Simulation summary

Ca2MgZn3 [P63/mmc], neutral Mg vacancy, 36-atom cell by r2SCAN+D3(BJ)-ATM -> density of electronic states g(E) within roughly 0.4 eV on either side of the Fermi level 0.524 states/eV per atom
wolframite-type GaTaO₄(001) slab, 5.0 Å thick layer by DFT (r2SCAN) -> VBM depth below vacuum 7.3 eV